Calculated properties

Compound & Case & Theory & Remark & out-of-plane electric field E$_{film}$ (negative if opposed to the polarization P) [MV/cm] \\
\hline
Mo(110)/wz-Al$_{0.67}$Sc$_{0.33}$N(0001)/Mo(110) heterostructure under short-circuit conditions & 8 cation planes thick, ordered alloy with zigzag chains of the rarer cation, bcc Mo strained to fit the film, abrupt single-domain model, with Hf in place of all the outermost cations at its top interface, polarized toward the top interface & LDA on r2SCAN+rVV10 geometries & not checked against measurements & 0.5 \\